First-principles data

gaseous SiH2Br2, 10 Pa in 100 Pa of N2 by unimolecular rate theory on ωB97M-V//PBE0-D3(BJ) (remark: this method missed its lab check on main-group rates) -> lg(k/s⁻¹) at 100 °C, total for one-step unimolecular decomposition -24.3, lg(k/s⁻¹) at 200 °C, total for one-step unimolecular decomposition -16.3, lg(k/s⁻¹) at 300 °C, total for one-step unimolecular decomposition -11.2, lg(k/s⁻¹) at 400 °C, total for one-step unimolecular decomposition -7.7, decomposition temperature at a total one-step unimolecular rate of 0.01 s⁻¹ 680 °C
amorphous In-Ga-Zn-O (In:Ga:Zn = 4:2:3), In atom (bonded to 6 O; 2.78 Å from the defect) at interstitial H (charge +1; as a hydroxyl; nearest metals Zn at 2.3 Å, Zn at 2.6 Å, Zn at 2.7 Å, In at 2.8 Å and In at 2.8 Å) by r²SCAN (remark: not checked against measurements; a learned potential made the glass; without the cell's charged background, about 0.2 eV higher per unit of positive charge; with the core hole its sign may differ) -> ΔEB(In 1s, initial state) with respect to the pristine-film In average 0.21 eV, change in the atom's initial-state In 1s binding energy on introducing the defect 0.38 eV
F on O's site in amorphous In-Ga oxide (In:Ga = 2:1), mean over sites, Fermi level at the conduction band minimum, against ½F2 and ½O2 by HSE06 (relaxed in HSE06) (remark: a learned potential made the glass; not checked against measurements) -> formation energy at charge +1 -1.07 eV
H interstitial in low-density amorphous InGaZnO4 (4.75 g/cm³), avg. over sites by DD-PBE0 (remark: a learned potential made the glass; only 16 of 32 sites gave a value; leaves out levels buried in the valence band, so may be too shallow) -> Kohn-Sham eigenvalue of the occupied H state minus E_CBM (q = -1) -3.62 eV
dissociation of Si(CH3)3(OC(CH3)(CHC(CH3)(O)))* into acac* and Si(CH3)3* on the Ir(111) surface, acac: acetylacetonate by harmonic transition-state theory on rev-vdW-DF2 (remark: this method missed its lab check on barriers) -> log10(k1/s⁻¹), forward step, T = 200 °C -0.4, log10(k1/s⁻¹), forward step, T = 300 °C 1.9, log10(k1/s⁻¹), forward step, T = 400 °C 3.5, base-10 logarithm of the per-site reverse rate constant in s⁻¹ at 300 °C and unit coverages 1.0, log10 of the fraction of gas-phase collisions with the surface that lead to reaction at 300 °C -0.3
the gas-phase ion-pair formation e⁻ + CoCp(CO)(NH3) → CoCp(NH3)⁻ (as loosely held pieces) + CO⁺ + e⁻ by r²SCAN-D4//ωB97X-D3(BJ) (remark: not checked against measurements; the double hybrid and the other functionals disagree; a ground state's spin is unsure; a structure keeps a stray imaginary mode) -> thermodynamic threshold energy at 0 K 15.88 eV
bare Ru(0001), reaction OMe* → H2C=O* + H* (ligand's decomposition on a metal; following MeOH → OMe* + H), 1.01 nm² cell by r²SCAN+rVV10 -> TS bond length of the C–H bond that is cleaved 1.49 Å, minimum possible magnitude of the imaginary frequency at the saddle point 817 cm-1
methylated amorphous SiO2 (a model of SiOCH), with 2.8 Si-CH3 and 1.4 OH per nm², reaction C3H9Si* + H2 → C3H10Si + H* at a full inhibitor layer of (dimethylamino)trimethylsilane (bound by SiMe3(NMe2) + H* → SiC3H9* + C2H7N; 0.7 per nm²), 1.45 nm² cell by optB88-vdW//r²SCAN+rVV10 (remark: r2SCAN+rVV10 missed its lab check on layers' densities and losses; one patch of a glass that a learned potential made; the slab may have a lower form) -> activation energy Ea referenced to the adsorbed state 2.59 eV, transition-state energy referenced to the reactants at infinite separation 2.53 eV, reaction energy with the products still adsorbed, referenced to the separated reactants 0.88 eV, reaction energy from the separated reactants to the separated products 1.50 eV, energy required to desorb the gaseous product 0.63 eV
gaseous HfF4(SMe2)⁺, doublet, in loosely held pieces, cation of: (dimethyl sulfide)tetrafluorohafnium by ωB97X-D3(BJ) -> shortest Hf–F interatomic distance 1.890 Å, internuclear separation R(Hf–S) 4.639 Å
metal-ferroelectric-metal stack of (111)-oriented Pca2_1 ZrO2 and Mo(111) electrodes at zero bias, 6 cation layers in the film, Mo (bcc, Im-3m) strained to the film's in-plane lattice, sharp-interface monodomain model, P defined with respect to cubic fluorite by PBEsol with a finer k-mesh on r²SCAN+rVV10 geometries (remark: the same calculation in r2SCAN+rVV10 missed its lab check; the electrode is strained by up to 6.8%; includes any change in the interface's bonding) -> ferroelectric modulation of the electron barrier height (polarisation away from minus towards the electrode) -0.27 eV
clean MgO(100), surface Mg atom (bonded to 5 O, and to O of the adsorbate; level with the adsorbate-free surface's top heavy atom; one of 2 alike) beside intact adsorbed H2O2, coverage 0.71 × 10¹⁴ cm⁻² by PBEsol ΔSCF on r²SCAN+rVV10 geometries -> Mg 2p3/2 CLS relative to the substrate component 0.81 eV
neutral Ag atom interacting with a neutral Te atom in vacuum, lowest state identified, spin-unrestricted SCF by scalar-relativistic r²SCAN -> number of spin-up minus spin-down electrons with the atoms 0.8 Å apart 1, number of spin-up minus spin-down electrons with the atoms 0.9 Å apart 1, number of spin-up minus spin-down electrons with the atoms 1 Å apart 1, number of spin-up minus spin-down electrons with the atoms 1.1 Å apart 1, number of spin-up minus spin-down electrons with the atoms 1.2 Å apart 1, number of spin-up minus spin-down electrons with the atoms 1.3 Å apart 1